First-principles data

InP (F-43m) with Sn on 3.12% of the P sites (6.1×10²⁰ cm⁻³), periodic array of neutral dopants, at the undoped r2SCAN+rVV10 lattice, no spin-orbit coupling | LAK on r²SCAN geometries (remark: not checked against measurements; its carriers are neither clearly free nor bound; the valence band edge is ill-defined) | calculated centre of gravity of the minority-spin impurity band in the band gap above the top of the valence band: 0.29 eV | calculated minimum energy E_min of the impurity-derived minority-spin gap states (vs. VBM): 0.18 eV | calculated upper edge of the minority-spin impurity band in the gap, measured from the valence band maximum: 0.42 eV | filling fraction of the minority-spin dopant-induced band in the bandgap: 53 % | projection of the spin-down (minority) in-gap impurity band onto the Sn atom: 26 % | contribution of the atoms neighboring Sn to the minority-spin in-gap impurity band: 21 %
4H-SiC (P63mc) with In on 1.56% of the Si sites (7.6×10²⁰ cm⁻³), periodic array of neutral dopants, site beside 4 C (hexagonal), at the undoped r2SCAN lattice, site symmetry 3m, no spin-orbit coupling | HSE06 on r²SCAN geometries (remark: not checked against measurements; another form is close in energy, and other methods may prefer it; its carriers are neither clearly free nor bound; the valence band edge is ill-defined) | calculated centre of gravity of the minority-spin impurity band in the band gap above the top of the valence band: 0.30 eV | calculated minimum energy E_min of the impurity-derived minority-spin gap states (vs. VBM): 0.28 eV | calculated upper edge of the minority-spin impurity band in the gap, measured from the valence band maximum: 0.38 eV | filling fraction of the minority-spin dopant-induced band in the bandgap: 24 % | projection of the spin-down (minority) in-gap impurity band onto the In atom: 12 % | contribution of the atoms neighboring In to the minority-spin in-gap impurity band: 29 %